Computed values

According to MACE-MPA-0+D3(BJ) (machine-learned potential), La<sub>4</sub>N<sub>2</sub>Se<sub>3</sub> [Pnnm] (remark: doubtful: it relaxed to a cell whose proportions differ from the given one's by over 8%) has an E<sub>f</sub> of -1.94 eV atom⁻¹.